Computed values

r2SCAN predicts that Ge on Si's site next to interstitial H in alpha-quartz SiO2 in P3221 (net spin 1 μB at charge 0 and 0 μB at charge -1) (remark: it has rearranged away from the named sites; one charge is never the lowest (negative U); such barriers missed their lab check, and real ones can be far lower) has a classical electron capture barrier at charge 0 from the configuration coordinate diagram of 0.45 eV, a Marcus barrier for electron capture in charge state 0 of 0.26 eV and an E_b (Marcus), hole capture, q = -1 of 0.63 eV.
r2SCAN predicts that S on O's site next to a vacancy of Ga in β-Ga2O3 in C2/m (on the Ga site with 4 O neighbours at a mean 1.84 Å and the O site with 3 Ga neighbours at a mean 1.87 Å, net spin 0 μB at charge +1 and 1 μB at charge 0) (remark: one charge is never the lowest (negative U); the same atoms are lower as another defect; it has rearranged away from the named sites; from an extrapolated curve; such barriers missed their lab check, and real ones can be far lower) has a classical electron capture barrier at charge +1 from the configuration coordinate diagram of 0.63 eV and a Marcus barrier for electron capture in charge state +1 of 0.40 eV.
HISS gives the fluorine interstitial adjacent to a phosphorus substitutional on nitrogen in wurtzite GaN in P63mc (net magnetization 0 μB (q = +3), 1 μB (q = +2), metastable geometry for q = +2) (remark: it has rearranged away from the named sites; one charge is never the lowest (negative U); such barriers missed their lab check, and real ones can be far lower) a hole capture barrier E_b (classical, CCD, initial charge state q = +2) of 0.62 eV.
HISS gives Cl on C's site next to a vacancy of Si in 4H-SiC in P63mc (on the hexagonal site of C and the quasi-cubic site of Si, net spin 2 μB at charge +1 and 1 μB at charge 0) (remark: the spin is unsure; from an extrapolated curve; such barriers missed their lab check, and real ones can be far lower) a classical electron capture barrier at charge +1 from the configuration coordinate diagram of 1.14 eV and a hole capture barrier E_b (classical, CCD, initial charge state q = 0) of 1.52 eV.